zircon (ZrSiO<sub>4</sub>), oxygen vacancy adjacent to the hydrogen interstitial (V<sub>O</sub>–H<sub>i</sub>), minimum-energy configuration at every charge state by r2SCAN meta-GGA (remark: the supercell may bias an open shell's anisotropy; not checked against measurements) => lowest principal value of the elastic dipole (positive if it expands the crystal) (charge -2, Fermi level at the valence band top) -2.3 eV, middle principal value of the elastic dipole (positive if it expands the crystal) (charge -2, Fermi level at the valence band top) 4.8 eV, highest principal value of the elastic dipole (positive if it expands the crystal) (charge -2, Fermi level at the valence band top) 11.2 eV
gaseous Cu(hfac)2(NMe3), hfac: hexafluoroacetylacetonato by PBE0-D3(BJ) => dipole moment 5.27 D, HOMO energy -7.46 eV, calculated HOMO-LUMO gap 4.52 eV, zero-point energy 680.1 kJ/mol, standard entropy at 298 K 841 J/(mol K), harmonic wavenumber of the strongest infrared band 1241 cm-1